Simulation summary

isotropic Eliashberg theory in PBEsol predicts that cubic Li2MgZn [No. 216] has an isotropic Eliashberg T_c of 0.4 K.
PBE predicts that NaGeP [P63mc] has an effective mass of electrons of 0.28 m_0.
PBEsol gives rhombohedral HfTiN2 [No. 166] a logarithmic average phonon frequency ω_log of 29.9 meV, an intrinsic London penetration depth of 35 nm, a clean-limit coherence length of 77 nm, a relative width of the superconducting gap distribution on the Fermi surface of 49 % and an electron–phonon coupling constant times mean square phonon energy of 1085 meV².
HSE06 predicts that CuZnPS4 [I-4] has a V/N of 19.3 A^3/atom.
r2SCAN predicts that rhombohedral Cs3LaF6 [No. 148] has a density ρ of 4.18 g/cm^3, an E_compound − E_competing phases of 31 meV per atom and a cohesive energy E_c of 4.63 eV/atom.
r2SCAN predicts that orthorhombic BaPd2H3 [No. 65] has a density ρ of 6.37 g/cm^3, a cohesive energy E_c of 3.32 eV/atom and an electronic density of states at the Fermi level N(E_F) of 0.109 per eV per atom.
r2SCAN gives rhombohedral Li3PH2 [No. 161] a pressure derivative of the average refractive index (dn/dP) of 26.05 10⁻³ per GPa, a largest stress-optical coefficient of 30.96 per TPa, a largest longitudinal-mode acousto-optic figure of merit of 19.76 10⁻¹⁵ s³/kg and a largest Brillouin scattering figure of merit n⁷p²/ρv of 1407.5 10⁻⁹ m² s/kg.
r2SCAN+rVV10 gives Bi2MoO6 [Aea2] a magnetic moment of 0.00 Bohr magnetons per atom.
r2SCAN+rVV10 predicts that LaTcN2 [P4/mmm] has a density ρ of 7.91 g/cm^3, an E_compound − E_competing phases of -63 meV per atom, a cohesive energy E_c of 6.23 eV/atom and an electronic density of states at the Fermi level N(E_F) of 0.33 per eV per atom.
r2SCANh predicts that Li2TcCl6 [P-31m] has a ΔE_f of -1.47 eV/atom.
r2SCAN gives SiOS [Cmc21] a V/N of 19.4 A^3/atom.
PBEsol predicts that cubic Nb12AlGe2Te [No. 202] has a magnetic moment of 0.00 Bohr magnetons per atom.
an independent-particle absorption spectrum (r2SCAN, shifted to HSE06's gap) predicts that NaNbI2Cl6 [P-1] (gap: HSE06, wavelength: 620, thickness: 500) has a theoretical energy of the absorption threshold above the fundamental gap of 0.09 eV, a polarization-dependent absorption edge shift of 0.37 eV, an α(620 nm) of 2.96 per μm, a maximum theoretical power conversion efficiency (PCE) of a solar absorber layer 500 nm thick of 23.2 %, an index of refraction at 620 nm of 2.59 and a 620 nm birefringence of 0.739.
r2SCAN+rVV10 predicts that Zr7P6Te2 [P-3m1] has a magnetic moment of 0.00 Bohr magnetons per atom.
r2SCAN predicts that rhombohedral KYS2 [No. 166] has a theoretical minimum vertical gap between the valence and conduction bands of 3.45 eV.
r2SCAN+rVV10 predicts that defect chalcopyrite ZnGa2S4 has a magnetic moment of 0.00 Bohr magnetons per atom.